- aqueous In(OH)2(H2O)-OIn(OH)2(H2O) + HF + H3O⁺ reaction (In–O cleavage, In2O3 cluster model), 3 additional explicit water molecules, 1 M preassociated etchant, incoming ligand binds to the metal first: LC-ωPBE-D3(BJ)/SMD//B3LYP-D4 (remark: this method missed its lab check; a structure keeps a stray imaginary mode; includes the metal's uptake of water; the metal may hold too few waters; forms with a further bridge, which can be much lower, were left out) free-energy difference at 25 °C (first intermediate, with the bond intact and a non-water entering group attached to the metal, minus separated reactants) -140.0 kJ mol⁻¹
- the aqueous cleavage of the Ge-O bond of GeF3-OSi(OH)3 (a cluster model of a silicate of Ge) by HF2⁻, 3 further explicit waters, etchant at 1 mol/L, associative path: r²SCAN-D4/SMD//B3LYP-D4 (remark: this method missed its lab check) ΔG(INT1, adduct) at 25 °C relative to separated reactants -73.8 kJ mol⁻¹, ΔG‡(TS2) with respect to the separated reactants for Ge–O bond formation at 25 °C -59.3 kJ mol⁻¹, relative Gibbs energy of the adduct INT2 (25 °C, separated reactants as zero) -93.8 kJ mol⁻¹, free energy at 25 °C of the third activated complex (3 hydrogen transfers) with the separated reactants taken as zero -86.1 kJ mol⁻¹, Gibbs energy ΔG at 25 °C of the third intermediate (an adduct) referenced to infinitely separated reactants -86.0 kJ mol⁻¹, ΔG_TS4 relative to the sum of the isolated reactants (Ge-O scission, T = 25 °C) -53.8 kJ mol⁻¹